{"compound": "AuInSe2", "space_group": "R3m", "method": "vdW-DF-cx", "lowest ω_opt(Γ) (< 0 if imaginary) [cm⁻¹]": 37.07}
{"compound": "W2NiAl3", "space_group": "R-3m", "system": "-4.5% uniaxial deformation along [0001], cell otherwise fixed", "method": "DFT-r2SCAN", "lowest ω_opt(Γ) (< 0 if imaginary) [cm⁻¹]": 130.5}